{"formula": "first intermediate in the aqueous oxidation of the Ge-Si bond of GeH(SiH3)(OH)-SiH3 (a cluster model of SiGe) by H2O2 with HCl", "case": "3 further explicit waters, etchant at 1 mol/L, its parts already together, multistep oxidation; at this point: with the bond whole", "xc": "ωB97M-V/SMD//B3LYP-D4", "Ge-Si Wiberg bond order (bond to the leaving group)": 0.91, "intrinsic atomic orbital charge on the central Ge [e]": 0.34, "intrinsic atomic orbital charge on the leaving Si [e]": 0.64}